Sb3SBr7 in Cm was studied in r2SCAN+rVV10, where its mean atoms-in-molecules (AIM) basin volume for Sb equals 21.7 Å³, its mean atoms-in-molecules (AIM) basin volume for S equals 30.1 Å³ and its mean atoms-in-molecules (AIM) basin volume for Br equals 37.4 Å³.